DFT results

With r2SCAN shifted to the HSE06 gap, we obtain for triclinic BaGeO3 (P-1, no. 2) a direct-transition absorption onset at α = 1 × 10⁴ cm⁻¹ of 5.52 eV, a computed absorption onset energy minus bandgap of 0.28 eV, a direct-transition absorption onset at α = 10 × 10⁴ cm⁻¹ of 6.41 eV, an α_direct at λ = 589 nm of 0.00 per μm and a η_max of an ideal 0.5 μm thick solar cell (direct transitions only) of 0.0 %.